Computed values

Task: estimate the PBEsol result for IL-type (ilmenite) BaSnO3 (stress-free) (remark: not checked against measurements; the ilmenite-type cell's phonons weren't tested).
Answer: relative phase energy E − E(perovskite) 428.9 meV per formula unit

Q: What does PBEsol give for hexagonal 4H-RbTaO3 (stress-free) (remark: not checked against measurements; the 4H hexagonal cell's phonons weren't tested)?
A: The relative phase energy E − E(perovskite) is 263.7 meV per formula unit.

Task: estimate the r2SCAN+rVV10 result for hexagonal 4H-SrTiO3 (stress-free) (remark: not checked against measurements; the 4H hexagonal cell's phonons weren't tested).
Answer: relative phase energy E − E(perovskite) 463.6 meV per formula unit

Q: What does PBEsol give for IL-type (ilmenite) GdScO3 (stress-free) (remark: not checked against measurements; the ilmenite-type cell's phonons weren't tested)?
A: The relative phase energy E − E(perovskite) is 343.8 meV per formula unit.

Q: What does r2SCAN+rVV10 give for 4H hexagonal LaInO3 (stress-free) (remark: not checked against measurements; the 4H hexagonal cell is probably only metastable; the 4H hexagonal cell's phonons weren't tested)?
A: The relative phase energy E − E(perovskite) is 601.7 meV per formula unit.

Task: estimate the LDA result for 4H hexagonal PrScO3 (stress-free) (remark: not checked against measurements; the 4H hexagonal cell's phonons weren't tested).
Answer: relative phase energy E − E(perovskite) 669.8 meV per formula unit

Task: estimate the HSE06 on r2SCAN+rVV10 geometries result for defect pyrochlore AgNbO3 (stress-free) (remark: not checked against measurements; functionals give different forms of the defect-pyrochlore cell; the defect-pyrochlore cell's phonons weren't tested).
Answer: relative phase energy E − E(perovskite) 127.8 meV per formula unit

Task: estimate the r2SCAN+rVV10 result for hexagonal 4H-BaCeO3 (stress-free) (remark: not checked against measurements; the 4H hexagonal cell's phonons weren't tested).
Answer: relative phase energy E − E(perovskite) 698.8 meV per formula unit

Q: What does LDA give for ilmenite-type SrSnO3 (stress-free) (remark: not checked against measurements; the ilmenite-type cell's phonons weren't tested)?
A: The relative phase energy E − E(perovskite) is 304.3 meV per formula unit.

Task: estimate the LDA result for IL-type (ilmenite) NdLuO3 (stress-free) (remark: not checked against measurements; the ilmenite-type cell's phonons weren't tested).
Answer: relative phase energy E − E(perovskite) 316.3 meV per formula unit

Task: estimate the r2SCAN+rVV10 result for ilmenite-type CdZrO3 (stress-free) (remark: not checked against measurements; the ilmenite-type cell's phonons weren't tested).
Answer: relative phase energy E − E(perovskite) 12.2 meV per formula unit

Task: estimate the HSE06 on r2SCAN+rVV10 geometries result for defect-pyrochlore SrHfO3 (stress-free) (remark: not checked against measurements; the defect-pyrochlore cell's phonons weren't tested).
Answer: relative phase energy E − E(perovskite) 1564.7 meV per formula unit